First-principles data

formula	symmetry	theory	calculated band gap [eV]
C13H13NO2S	P21	HSE	3.29
normal spinel Mg2TiO4	Fd-3m	GW (G0W0@r2SCAN)	7.42
Cu2FeOCl2	#36	HSE	2.49
Ti3PSe3	#214	HSE	0.22
C21H17N	P-1	HSE	2.84
RbK2MgCl5	#71	r2SCAN+rVV10	5.33
NaLiMgGe	#216	HSE	0.28
Ba3Pb2BiO9	#2	r²SCAN	0.00
Rb2SnP2	#72	HSE	2.08
CrNi2Rh	P4/mmm	r²SCAN	0.00
C18H5F5	#2	HSE	2.88
Y2Cr3O12	Fddd	HSE	3.35
AgIrBr6	#12	HSE	0.00
Na2Pu2TiSe6	#12	HSE	0.80
K3HgZn2F9	#164	HSE	4.23
C15H15BF4N2	#4	r2SCAN+rVV10	3.03